Calculated properties

Formula; System; Theory; Remark; Result
GaN (gallium nitride); pair made of P incorporated on the N sublattice and Mn incorporated on the Ga sublattice, charge 0, C3v symmetry, local vibrational mode: the highest of 2, mainly a stretch of Mn-P, in a phonon gap; HSE06 at r2SCAN's lattice; its lab check passed, but had no case like this; harmonic wavenumber 454 cm^-1
amorphous Ga-Zn oxide (Ga:Zn = 1:5); "O atom (bonded to 4 Zn; 2.99 Å from the defect) at an O vacancy holding two H (charge +2; as one H on metal and a hydroxyl; the missing O was bonded to 4 Zn; nearest metals Zn at 1.9 Å, Zn at 2.0 Å, Zn at 2.4 Å, Zn at 2.7 Å and Zn at 3.5 Å)"; r²SCAN; "such values missed their lab check; a learned potential made the glass"; "¹⁷O C_Q -1.95 MHz; electric field gradient asymmetry parameter 0.32"